## NiSi (nickel monosilicide) (space group Pnma), interstitial P atom (Pᵢ), P_Si plus the kicked-out Si atom, p_P2 = 1 bar, competing compounds not considered
PBEsol on rescaled r2SCAN geometries results
remark: not checked against measurements; the lowest interstitial has a host atom off its site, which may take a high barrier to reach; in the undisturbed crystal it would dissolve less, bind to vacancies much more strongly and perhaps move faster
log10 of the phosphorus solubility (atoms per host atom) at 100 °C: -24.8
log10 of the phosphorus solubility (atoms per host atom) at 400 °C: -15.7
log10 of the phosphorus solubility (atoms per host atom) at 800 °C: -11.5

## RuO2 (space group P42/mnm), interstitial P, under 1 bar of P2, if no compound forms
PBEsol on rescaled r2SCAN geometries results
remark: not checked against measurements; run without spin, though r2SCAN would give the crystal moments; beyond the dilute limit, so only a formal value
log10 of the phosphorus solubility (atoms per host atom) at 100 °C: 4.1
log10 of the phosphorus solubility (atoms per host atom) at 400 °C: -0.1

## Pd (space group Fm-3m), interstitial P, under 1 bar each of PH3 and H2, if no compound forms
r2SCAN results
remark: not checked against measurements; run without spin, though r2SCAN would give the crystal moments; beyond the dilute limit, so only a formal value
log10 of the phosphorus solubility (atoms per host atom) at 100 °C: 18.3
log10 of the phosphorus solubility (atoms per host atom) at 400 °C: 10.4
log10 of the phosphorus solubility (atoms per host atom) at 800 °C: 6.8

## RhSi (rhodium silicide) (space group Pnma), interstitial P atom (Pᵢ), P_Si plus the kicked-out Si atom, p_P2 = 1 bar, competing compounds not considered
r2SCAN results
remark: not checked against measurements; the lowest interstitial has a host atom off its site, which may take a high barrier to reach; in the undisturbed crystal it would dissolve less, bind to vacancies more strongly and perhaps move faster
log10 of the phosphorus solubility (atoms per host atom) at 100 °C: -25.9
log10 of the phosphorus solubility (atoms per host atom) at 400 °C: -16.4
log10 of the phosphorus solubility (atoms per host atom) at 800 °C: -11.8